Computed values

Crystal, Case, Method, Remark, Result
H-covered Si(001)-2×1, "reaction GeH2(g) + H* → GeH3* (insertion in a surface bond) at a surface Si atom, 2.36 nm² cell", ωB97M-V//r²SCAN+rVV10, not checked against measurements, "surface reaction barrier from the adsorbed reactant, E_act 0.45 eV; saddle-point energy relative to the separated reactants -0.43 eV; reverse activation barrier E_a(rev) 1.58 eV"
hydroxylated α-cristobalite SiO₂(101) with 4.9 single silanols per nm², "reaction O-H* + VO(OiPr)3 → O-VO(OiPr)2* + iPrOH (first ligand exchange), periodic surface cell, 1.63 nm²", RPBE//r²SCAN+rVV10, r2SCAN+rVV10 missed its lab check on barriers, "surface reaction barrier from the adsorbed reactant, E_act 0.55 eV; saddle-point energy relative to the separated reactants 0.88 eV; reverse barrier from the adsorbed products 0.09 eV; energetic span of the reaction path, desorption included (largest rise from any state to a later one) 0.88 eV"